First-principles data

interstitial O in amorphous In-Zn oxide (In:Zn = 5:1), at a site where it rests at charge 0 as a peroxide ion, with O bonded to Zn at 1.98 Å, Zn at 2.05 Å, In at 2.22 Å, and O bonded to Zn at 2.01 Å, In at 2.42 Å, In at 2.44 Å by HSE (remark: a learned potential made the glass; not checked against measurements, and a related check on crystals missed; the RPA puts such levels lower in energy; one site in one model; includes a lasting rearrangement of the glass) -> transition level below conduction band (0/-2) 0.46 eV
O_i defect in amorphous In-Ga-Zn oxide, cation ratio In:Ga:Zn = 4:1:1, at a site where it rests at charge 0 as a peroxide ion, with O bonded to Zn at 2.08 Å, In at 2.16 Å, and O bonded to In at 2.18 Å, In at 2.31 Å, Zn at 2.36 Å by r²SCAN (remark: a learned potential made the glass; not checked against measurements, and a related check on crystals missed; the RPA puts such levels lower in energy; one site in one model) -> transition level below conduction band (0/-2) 0.48 eV